First-principles data

Crystal  Space group  Theory  Result
CoFeB  Pnma  r2SCAN  states at the Fermi level 0.42 per eV per atom
NpIn<sub>2</sub>CsI<sub>6</sub>  R3  r2SCAN+rVV10  hole mass (in the ab plane) 0.67 m_e; hole mass (along c) 0.90 m_e